First-principles data

According to r2SCAN, against HSE06's band edges, a hydrogen interstitial defect in rutile HfO2 has a donor ionization energy of 1.59 eV, an acceptor ionisation energy (EA − EV) of 4.04 eV, a depth of the deepest CTL from the closest band edge of 1.59 eV and a ΔE_form(H_i, q = +1, EF = E_VBM) for a H2 gas reservoir of -1.85 eV.
At the r2SCAN level, NiGaSn in R-3m shows a ΔEf of -0.23 eV/atom.
At the r2SCAN level, Na23In(CN2)12 in Cm shows a ΔEf of -0.54 eV/atom.
According to r2SCAN, Pd17Se15 in Pm-3m has a ΔEf of -0.38 eV/atom.